Formula & Space group & Method & Result \\
\hline
Sr3GeO5 & P4/ncc & r²SCAN & single-crystal elastic constant C11 101 GPa; single-crystal elastic constant C12 -6.4 GPa; single-crystal elastic constant C13 51.5 GPa; single-crystal elastic constant C33 146 GPa; single-crystal elastic constant C44 56.7 GPa; single-crystal elastic constant C66 32.2 GPa \\
C6H18Cl2N2O2 & P-1 & r²SCAN+rVV10 & single-crystal elastic constant C45 -3.7 GPa; single-crystal elastic constant C46 -3.0 GPa; single-crystal elastic constant C56 0.7 GPa \\
Ca2GeSi2 & C2/m & r²SCAN & single-crystal elastic constant C46 3.1 GPa \\
Ba4Zn3 & R-3m & r²SCAN & single-crystal elastic constant C11 32.1 GPa; single-crystal elastic constant C12 11.7 GPa; single-crystal elastic constant C13 10.0 GPa; single-crystal elastic constant C33 30.0 GPa; single-crystal elastic constant C44 10.9 GPa; single-crystal elastic constant C14 1.5 GPa \\
MgAl2B28 & P1 & r²SCAN & single-crystal elastic constant C24 -47.6 GPa; single-crystal elastic constant C25 -13.5 GPa; single-crystal elastic constant C26 16.4 GPa; single-crystal elastic constant C34 -25.0 GPa; single-crystal elastic constant C35 28.3 GPa; single-crystal elastic constant C36 -2.4 GPa \\
La4AlSn8 & Pmm2 & r²SCAN & single-crystal elastic constant C11 102 GPa; single-crystal elastic constant C12 42.5 GPa; single-crystal elastic constant C13 36.3 GPa; single-crystal elastic constant C22 91.6 GPa; single-crystal elastic constant C23 38.1 GPa; single-crystal elastic constant C33 74.3 GPa \\
Y2CuB4O10 & P21/c & r²SCAN & single-crystal elastic constant C11 338 GPa; single-crystal elastic constant C12 114 GPa; single-crystal elastic constant C13 120 GPa; single-crystal elastic constant C22 333 GPa; single-crystal elastic constant C23 128 GPa; single-crystal elastic constant C33 427 GPa \\
Na3MgHP2O8 & P-1 & r²SCAN & single-crystal elastic constant C24 -1.4 GPa; single-crystal elastic constant C25 6.6 GPa; single-crystal elastic constant C26 6.6 GPa; single-crystal elastic constant C34 6.8 GPa; single-crystal elastic constant C35 8.2 GPa; single-crystal elastic constant C36 -2.7 GPa \\
CeS & Fm-3m & r²SCAN & single-crystal elastic constant C11 196 GPa; single-crystal elastic constant C12 14.6 GPa; single-crystal elastic constant C44 26.8 GPa \\
CsPd2F5 & Imma & r²SCAN & single-crystal elastic constant C11 43.2 GPa; single-crystal elastic constant C12 31.6 GPa; single-crystal elastic constant C13 24.3 GPa; single-crystal elastic constant C22 95.7 GPa; single-crystal elastic constant C23 34.5 GPa; single-crystal elastic constant C33 62.3 GPa \\
BaNi9As5 & P63/mmc & r²SCAN & single-crystal elastic constant C11 225 GPa; single-crystal elastic constant C12 101 GPa; single-crystal elastic constant C13 112 GPa; single-crystal elastic constant C33 210 GPa; single-crystal elastic constant C44 63.1 GPa \\
SrRu2Ge2 & I4/mmm & r²SCAN & single-crystal elastic constant C11 189 GPa; single-crystal elastic constant C12 56.0 GPa; single-crystal elastic constant C13 48.0 GPa; single-crystal elastic constant C33 102 GPa; single-crystal elastic constant C44 54.5 GPa; single-crystal elastic constant C66 78.6 GPa \\
C7H3AgN2O6 & P21/c & r²SCAN+rVV10 & single-crystal elastic constant C11 30.5 GPa; single-crystal elastic constant C12 17.5 GPa; single-crystal elastic constant C13 35.6 GPa; single-crystal elastic constant C22 21.2 GPa; single-crystal elastic constant C23 12.9 GPa; single-crystal elastic constant C33 88.1 GPa \\
Nb5Te4 & I4/m & r²SCAN & single-crystal elastic constant C16 9.9 GPa \\
Sc6As3P2S & C2/m & r²SCAN & single-crystal elastic constant C44 88.4 GPa; single-crystal elastic constant C55 61.4 GPa; single-crystal elastic constant C66 58.7 GPa; single-crystal elastic constant C15 13.8 GPa; single-crystal elastic constant C25 -7.7 GPa; single-crystal elastic constant C35 -6.1 GPa \\
Ni2RhTe6 & P-31m & r²SCAN+rVV10 & single-crystal elastic constant C11 135 GPa; single-crystal elastic constant C12 55.2 GPa; single-crystal elastic constant C13 28.3 GPa; single-crystal elastic constant C33 52.2 GPa; single-crystal elastic constant C44 16.5 GPa; single-crystal elastic constant C15 6.2 GPa \\
perovskite EuRhO3 & - & r²SCAN & single-crystal elastic constant C11 303 GPa; single-crystal elastic constant C12 141 GPa; single-crystal elastic constant C13 184 GPa; single-crystal elastic constant C22 327 GPa; single-crystal elastic constant C23 123 GPa; single-crystal elastic constant C33 249 GPa \\
La5ScZn6 & Immm & r²SCAN & single-crystal elastic constant C44 32.3 GPa; single-crystal elastic constant C55 12.7 GPa; single-crystal elastic constant C66 33.4 GPa \\
La8PdZn2 & C2/m & r²SCAN & single-crystal elastic constant C46 -0.4 GPa \\
Ba6Bi4O & P4/mnc & r²SCAN+rVV10 & single-crystal elastic constant C11 52.4 GPa; single-crystal elastic constant C12 18.4 GPa; single-crystal elastic constant C13 15.2 GPa; single-crystal elastic constant C33 55.3 GPa; single-crystal elastic constant C44 18.5 GPa; single-crystal elastic constant C66 23.0 GPa \\
Sc5O7 & C2/m & r²SCAN & single-crystal elastic constant C11 361 GPa; single-crystal elastic constant C12 102 GPa; single-crystal elastic constant C13 136 GPa; single-crystal elastic constant C22 390 GPa; single-crystal elastic constant C23 95.8 GPa; single-crystal elastic constant C33 319 GPa \\
YRu2As2 & I4/mmm & r²SCAN & single-crystal elastic constant C11 256 GPa; single-crystal elastic constant C12 124 GPa; single-crystal elastic constant C13 92.8 GPa; single-crystal elastic constant C33 210 GPa; single-crystal elastic constant C44 56.5 GPa; single-crystal elastic constant C66 110 GPa \\
ordered YGa1.5Al0.5 & Cm & r²SCAN & single-crystal elastic constant C44 73.3 GPa; single-crystal elastic constant C55 40.8 GPa; single-crystal elastic constant C66 66.4 GPa; single-crystal elastic constant C15 -7.7 GPa; single-crystal elastic constant C25 9.3 GPa; single-crystal elastic constant C35 -5.6 GPa \\
SrMgAgAl2 & Imm2 & r²SCAN & single-crystal elastic constant C11 101 GPa; single-crystal elastic constant C12 21.3 GPa; single-crystal elastic constant C13 38.2 GPa; single-crystal elastic constant C22 91.4 GPa; single-crystal elastic constant C23 42.7 GPa; single-crystal elastic constant C33 80.4 GPa \\
Y3SiTe2 & Immm & r²SCAN+rVV10 & single-crystal elastic constant C44 31.6 GPa; single-crystal elastic constant C55 66.1 GPa; single-crystal elastic constant C66 30.2 GPa \\
Ni2B & C2/m & r²SCAN & single-crystal elastic constant C46 -5.1 GPa \\
CaTi11O20 & P-1 & r²SCAN+U & single-crystal elastic constant C11 181 GPa; single-crystal elastic constant C12 89.9 GPa; single-crystal elastic constant C13 120 GPa; single-crystal elastic constant C22 279 GPa; single-crystal elastic constant C23 102 GPa; single-crystal elastic constant C33 247 GPa \\
MgAg4Au4 & I4/mmm & r²SCAN & single-crystal elastic constant C11 168 GPa; single-crystal elastic constant C12 80.2 GPa; single-crystal elastic constant C13 105 GPa; single-crystal elastic constant C33 139 GPa; single-crystal elastic constant C44 38.0 GPa; single-crystal elastic constant C66 16.5 GPa \\
NbV4Ga & Cmmm & r²SCAN & single-crystal elastic constant C11 245 GPa; single-crystal elastic constant C12 97.1 GPa; single-crystal elastic constant C13 65.6 GPa; single-crystal elastic constant C22 158 GPa; single-crystal elastic constant C23 87.6 GPa; single-crystal elastic constant C33 225 GPa \\
C11H16N2O6Zn & P1 & r²SCAN+rVV10 & single-crystal elastic constant C44 6.3 GPa; single-crystal elastic constant C55 16.1 GPa; single-crystal elastic constant C66 13.4 GPa; single-crystal elastic constant C14 2.1 GPa; single-crystal elastic constant C15 2.0 GPa; single-crystal elastic constant C16 2.0 GPa \\
Sc3IrO & R-3c & r²SCAN & single-crystal elastic constant C11 218 GPa; single-crystal elastic constant C12 100 GPa; single-crystal elastic constant C13 83.3 GPa; single-crystal elastic constant C33 229 GPa; single-crystal elastic constant C44 38.3 GPa; single-crystal elastic constant C14 12.2 GPa \\
Ba2CuZnFe2F14 & C2/c & r²SCAN+U & single-crystal elastic constant C46 -7.3 GPa \\